First-principles data

We ran r²SCAN on B on Si's site with added H near the interface of SiO2 on Si(001) (model 2) (0.6 Å into the amorphous SiO2 from interface 1) (remark: one site in one model; one charge is only metastable; the same calculation in HSE06 missed its lab check) and found that its +2/+1 CTL with respect to the VBM of Si is -0.22 eV, its +2/0 CTL with respect to the VBM of Si is -0.99 eV and its +1/0 CTL with respect to the VBM of Si is -1.76 eV. When H interstitial close to the Si(001)/HfSiO4 interface (depth 0.2 Å in a-HfSiO4 from interface 1, top Si(001) face/HfSiO4, binds to 1 Si in charge state +1 and to 1 Si in charge state -1) is calculated with HSE06 (remark: one site in one model; one charge is only metastable; not converged with the cell's size; its depth differs with its charge; this method missed its lab check), the +1/-1 CTL with respect to the VBM of Si is 1.23 eV, the separation of the Si conduction-band bottom from the +1/-1 charge-state transition level, E_CBM − ε is -0.10 eV, the ε(+1/-1) − E_VBM, a-HfSiO4 is 3.99 eV and the separation between the amorphous HfSiO4 conduction-band edge and the +1/-1 trap level, E_C − E_t is 1.91 eV.